Calculated properties

Within r²SCAN, trigonal InGaSiF6 [#156] is found to have a Pugh's ratio B/G of 3.28, a speed of sound (longitudinal) of 2.55 km s⁻¹, a transverse elastic wave velocity vt of 1.19 km s⁻¹, a mean acoustic wave velocity of 1.33 km s⁻¹, a Debye temperature of 160 K and a κ_min of 0.44 W/(m K).
Within r²SCAN, monoclinic Fe2Pd8Te [#12] is found to have an average volume per atom of 15.3 Å^3/atom.